DFT results

triclinic Zn$_3$Cd$_3$STe$_5$ (#1), neutral Zn-on-Cd antisite defect (site 1 of 3), 24-site supercell, all Δμ = 0 relative to the elemental phases
functional: rev-vdW-DF2
remark: doubtful: it includes the strain energy of another functional's geometry
formation enthalpy: -0.13 eV

orthorhombic AlRu$_6$Nb$_2$Ti$_3$ (#25), neutral Al-on-Nb antisite defect (site 2 of 2), 24-site supercell, all Δμ = 0 relative to the elemental phases
functional: vdW-DF2
remark: doubtful: it includes the strain energy of another functional's geometry
formation enthalpy: -1.87 eV

hexagonal AlCuY (#189), neutral vacancy on the Cu sublattice (next to 3 Al and 6 Y), 27-site supercell, all Δμ = 0 relative to the elemental phases
functional: LDA
remark: doubtful: it includes the strain energy of another functional's geometry
formation enthalpy: 1.18 eV

hexagonal Zr$_3$CN$_2$ (#187), neutral vacancy on the C sublattice, 36-site supercell, all Δμ = 0 relative to the elemental phases
functional: PET-OMat-S (machine-learned potential)
formation enthalpy: 0.90 eV